Q: What does ωB97X-D3(BJ) give for the metathesis reaction InH₂F + BH₃ → InH₃ + BH₂F in the gas phase?
A: The length of the newly formed In–H bond in the first product is 1.72 Å, the Mayer's bond order for the new indium-hydrogen bond in the first-listed product is 0.96, the Hirshfeld atomic charge of indium in product 1 is 0.45 e, the length of the new boron–fluorine bond in the second reaction product is 1.32 Å, the MBO(B–F) for the new bond in the second product is 1.21 and the net charge on B in the second product from Hirshfeld population analysis is 0.26 e.